Computed values

Compound & Case & Method & Remark & Stable charge state at the VBM of 4H-SiC [e] & Lowest-formation-energy charge state at the 4H-SiC conduction band minimum [e] \\
\hline
O_i near SiO2 on polar-face 4H-SiC (model 3) & interface 1 of SiO2 on Si-face 4H-SiC (0001), 4.6 Å into the 4H-SiC, coordinated by 1 C and 1 Si in charge state 0 and by 3 Si in charge state -2 & HISS & one site in one model; shallow levels aren't counted & 0.00 & -2 \\